Calculated properties

| compound | space group | case | method | remark | result | measured |
|---|---|---|---|---|---|---|
| Ge5Si3 | P3m1, No. 156 | pressure: 4 GPa | Tersoff (force field) | - | volume per atom 20.7 Å3/atom | - |
| tetragonal HfO2 | - | +3% (001) biaxial strain, out-of-plane dimension fixed | optB88-vdW | - | E_strained − E_unstrained 35.69 meV/atom; mean in-plane stress σ∥ (positive = tensile) 15.89 GPa | - |
| Ta6GeSi | Pm-3, No. 200 | biaxial ε∥ = -2%, (001) plane | MACE-MPA-0 (machine-learned potential) | - | volume per atom 16.1 Å3/atom | - |
| RuCoNiSi6 | I4mm, No. 107 | - | SevenNet-0 (machine-learned potential) | - | volume per atom 13.8 Å3/atom | - |
| ZrTi3O8 | C222, No. 21 | +1.5% [010] uniaxial strain | GGA-PBE | - | a 5.424 Å; lattice parameter b 10.18 Å; c lattice constant 5.431 Å; theoretical density 4.019 g/cm3; mean nearest-neighbor separation 1.952 Å; shortest Ti–X distance (X in the first shell) 1.923 Å | - |
| AlIn3Sb2Bi2 | Fmm2, No. 42 | under uniaxial strain of +2% in the [010] direction, other dimensions fixed | MACE-MPA-0 (machine-learned potential) | - | E_strained − E_unstrained 1.475 meV/atom; σ_uniaxial (tensile > 0) 0.738 GPa | - |
| In4PAs2Sb | Pm, No. 6 | -3% [010] uniaxial strain | DFT-LDA | - | a 6.179 Å; lattice parameter b 4.174 Å; c lattice constant 8.640 Å; theoretical density 5.676 g/cm3; mean nearest-neighbor separation 2.590 Å; shortest In–X distance (X in the first shell) 2.544 Å | - |
| HfMoN2 | P-6, No. 174 | - | GGA-PBEsol | - | volume per atom 11.3 Å3/atom | - |
| GeTiO4 | Cmmm, No. 65 | at the lattice parameters of GeSiO4 | PW91 | - | conduction-band effective mass 0.70 m_e | - |
| InBAs2 | P3m1, No. 156 | at the lattice parameters of InBP2 | revPBE | - | density of states within about 0.2 eV of the Fermi energy 0.183 states/eV per atom; mean magnitude of the group velocity on the Fermi surface 4.248 10⁵ m/s | - |
| HfZr2CrF12 | R-3m, No. 166 | biaxial ε∥ = +2.4%, (0001) plane | GGA-PBEsol | - | volume per atom 18.0 Å3/atom | - |
| KSrCO3F | P-6m2, No. 187 | +1.5% [0001] uniaxial strain | r²SCAN | - | E_strained − E_unstrained 1.093 meV/atom; σ_uniaxial (tensile > 0) 1.423 GPa | - |
| TiTaSiGe | Pmm2, No. 25 | -1% [010] uniaxial strain | GGA-PBEsol | - | volume per atom 15.4 Å3/atom | - |
| VWC2 | P-6m2, No. 187 | +2.25% shear, axes [1-100] and [0001] | GGA-PBE | - | theoretical band gap Eg 0.00 eV | - |
| InBGaAl2As5 | R3m, No. 160 | - | PET-OMAD-S (machine-learned potential) | - | E_form -0.12 eV/atom | - |
| In2GaNAs2 | P3m1 | - | PET-OMAD-S (machine-learned potential) | without LO-TO splitting | highest phonon wavenumber at q = 0 (without LO–TO splitting) 507 1/cm | - |
| BiSe | P21/c, No. 14 | - | PBE+D3(BJ) | - | E_form -0.20 eV/atom | BiSe (P-3m1): formation enthalpy = -44 kJ/mol (298.15 K, solution calorimetry) |
| Hg2PH | R3m, No. 160 | at the lattice parameters of Hg2PF | GGA-PBEsol | - | density of states within about 0.2 eV of the Fermi energy 0.369 states/eV per atom; mean magnitude of the group velocity on the Fermi surface 4.673 10⁵ m/s | - |
| 27R-SiC | R3m, No. 160 | +1.6% [11-20] uniaxial strain | GGA-PBEsol | - | conduction-band effective mass 0.39 m_e | unstrained SiC (phase not stated): electron mass = 0.6 m_e (mean value) |
| HfTe2 | P-3m1 | +1.2% uniaxial strain along [0001] | rev-vdW-DF2 | - | min. optical phonon freq. at Γ (imag. as negative) 90.27 1/cm | - |
| La3Co4Ge4 | Immm, No. 71 | - | GGA-PBE | - | maximum spin magnetic moment on a single atom 0.000 μB | - |
| Sn2GeSiO8 | I-4, No. 82 | - | GGA-PBEsol | - | conduction-band effective mass 0.21 m_e | - |
| PdNb2S4Se2 | - | freestanding sheet | DFT-LDA | - | density of states within about 0.2 eV of the Fermi energy 0.184 states/eV per atom | - |
| TiTaNbCo9 | P4mm, No. 99 | - | GGA-PBEsol | - | density of states within about 0.4 eV of the Fermi energy 1.204 states/eV per atom | - |